- monoclinic Cs2 Pa1 S6 Sc2 (C2/m): r²SCAN+rVV10 conduction-band density-of-states effective mass 1.5 m₀, Nc at 300 K 4.4e+19 cm^-3, energy separation to the next conduction band of the same spin 0.14 eV, absolute energy difference between the majority- and minority-spin conduction band edges 0.08 eV, hole mass 37 m₀, hole DOS mass mdh 9.4 m₀
- tetragonal Ba5 Mn4 Nd8 O21 (I4/m): r²SCAN+U conduction-band density-of-states effective mass 2.3 m₀, Nc at 300 K 9e+19 cm^-3, energy separation to the next conduction band of the same spin 0.30 eV, hole mass 18 m₀, hole DOS mass mdh 14 m₀, NV (300 K) 1.2e+21 cm^-3
- cubic Ag1 Sc5 Te8 (F-43m): r²SCAN+rVV10 conduction-band density-of-states effective mass 0.66 m₀, Nc at 300 K 1.4e+19 cm^-3, energy separation to the next conduction band 0.06 eV, hole mass 0.97 m₀, hole DOS mass mdh 2.3 m₀, NV (300 K) 8.6e+19 cm^-3
- triclinic C5H11F4N2P (P-1): r²SCAN+rVV10 conduction-band density-of-states effective mass 2.0 m₀, Nc at 300 K 7e+19 cm^-3, energy separation to the next conduction band 0.28 eV, hole mass 5.8 m₀, hole DOS mass mdh 9.1 m₀, NV (300 K) 6.9e+20 cm^-3
- rhombohedral Ac1 Br6 In2 Tl1 (R3): r²SCAN+rVV10 conduction-band density-of-states effective mass 4.9 m₀, Nc at 300 K 2.7e+20 cm^-3, energy separation to the next conduction band 0.20 eV, hole mass 2.0 m₀, hole DOS mass mdh 1.7 m₀, NV (300 K) 5.4e+19 cm^-3
- Ba3Ti2MoO9 (C2/m): r²SCAN+U conduction-band density-of-states effective mass 1.6 m₀, Nc at 300 K 5.2e+19 cm^-3, energy separation to the next conduction band of the same spin 0.49 eV, hole mass 2.7 m₀, hole DOS mass mdh 4.4 m₀, NV (300 K) 2.3e+20 cm^-3
- tetragonal F6 Li1 Pd1 Rb2 (I4/mmm): r²SCAN conduction-band density-of-states effective mass 12 m₀, Nc at 300 K 1.1e+21 cm^-3, energy separation to the next conduction band of the same spin 0.30 eV, hole mass 6.0 m₀, hole DOS mass mdh 6.7 m₀, NV (300 K) 4.4e+20 cm^-3
- PbCrOsO6 (P312): r²SCAN conduction-band density-of-states effective mass 2.3 m₀, Nc at 300 K 8.9e+19 cm^-3, energy separation to the next conduction band of the same spin 0.00 eV, hole mass 10 m₀, hole DOS mass mdh 10 m₀, NV (300 K) 8.2e+20 cm^-3
- Rb2Mo(O2)4 (P21/c): r²SCAN conduction-band density-of-states effective mass 12 m₀, Nc at 300 K 1.1e+21 cm^-3, energy separation to the next conduction band 0.00 eV, hole mass 31 m₀, hole DOS mass mdh 15 m₀, NV (300 K) 1.4e+21 cm^-3
- trigonal Br1 H3 K4 (P-3m1): r²SCAN+rVV10 conduction-band density-of-states effective mass 0.62 m₀, Nc at 300 K 1.2e+19 cm^-3, energy separation to the next conduction band 0.68 eV, hole mass 7.8 m₀, hole DOS mass mdh 9.0 m₀, NV (300 K) 6.7e+20 cm^-3
- triclinic La5 Li1 N10 O1 Si4 (P1): r²SCAN conduction-band density-of-states effective mass 2.8 m₀, Nc at 300 K 1.2e+20 cm^-3, energy separation to the next conduction band 0.39 eV, hole mass 2.1 m₀, hole DOS mass mdh 3.7 m₀, NV (300 K) 1.8e+20 cm^-3
- monoclinic F7 Sn1 Y1 (P21): r²SCAN conduction-band density-of-states effective mass 0.82 m₀, Nc at 300 K 1.9e+19 cm^-3, energy separation to the next conduction band 0.82 eV, hole mass 19 m₀, hole DOS mass mdh 18 m₀, NV (300 K) 1.8e+21 cm^-3